Simulation summary

W2Mo2SeTe7 [Cm], biaxially strained by +2% in the (100) plane, cell otherwise fixed by r2SCAN+rVV10 -> mean distance to the closest neighbouring atom 2.694 Å, minimum first-shell distance around W 2.576 Å, first-shell W bond distance (max.) 2.751 Å
Ba2Ni4Zn3Ga [P-4m2], at the lattice parameters of Ba2Au4Zn3Ga by r2SCAN -> mean distance to the closest neighbouring atom 2.554 Å, average Ni-site bond length (first coordination sphere) 2.504 Å
Cs2LiCrH6 [P-3m1], on the lattice of Rb2LiCrH6 by PBEsol -> mean distance to the closest neighbouring atom 2.001 Å, mean bond length between the Cs site and its 18 nearest neighbours 3.267 Å
RbYbSe2 [R-3m], at the lattice parameters of RbEuSe2 by PBEsol -> mean distance to the closest neighbouring atom 3.030 Å, mean bond length between the Yb site and its 6 nearest neighbours 2.880 Å